[r²SCAN] C15 YIr2 (space group Fd-3m): density = 14.67 g cm⁻³, decomposition energy ΔEd (compound minus competing phases) = -151 meV atom⁻¹, cohesive energy = 7.00 eV per atom, DOS at EF = 0.52 per eV per atom
[r²SCAN] NpCoB4 (space group I4/mmm): density = 9.41 g cm⁻³, decomposition energy ΔEd (compound minus competing phases) = -17 meV atom⁻¹, cohesive energy = 6.17 eV per atom, DOS at EF = 0.45 per eV per atom
[r²SCAN] FeTiH6 (space group F-43m): ΔEf = -0.14 eV per atom
[PBEsol+U+V] WI3 (space group P63/mcm), element: W: average U value from linear response theory = 2.96 eV, average metal–ligand intersite Hubbard V from linear response = 0.09 eV, d-state share of the valence band edge calculated with PBEsol+U+V = 35 %
[r²SCAN] OsFeSr2O6 (space group I4/m): largest site-resolved magnetic moment = 3.82 μB, spontaneous magnetization = 0.00 T
[r²SCAN] LaKS4 (space group I-42d): density = 2.99 g cm⁻³, decomposition energy ΔEd (compound minus competing phases) = 52 meV atom⁻¹, cohesive energy = 4.20 eV per atom
[r²SCAN] TaHf2LuO8 (space group P2): atomic volume = 12.4 Å3/atom
[r²SCAN] Mg2Sr (space group Fd-3m): total magnetic moment per atom = 0.00 μ_B/atom